Computed values

Crystal  Space group  Method  Net magnetic moment [μB per atom]
D03 GaFe₃  #225  r2SCAN meta-GGA  1.92
rhombohedral Zn₄CO  #160  r2SCAN meta-GGA  0.00